First-principles data

near-interfacial H_i defect in an a-Al₂O₃/a-SiO₂ stack (3.5 Å into the amorphous SiO2 from interface 2, bonded to 1 O at charge +1, bonded to 2 Al at charge -1) was studied in r²SCAN (remark: one site in one model; a metastable level in HSE06; its depth differs with its charge; the same calculation in HSE06 missed its lab check), where its trap energy ET − EV for the 0/-1 transition, with respect to the a-Al₂O₃ valence band equals 1.37 eV.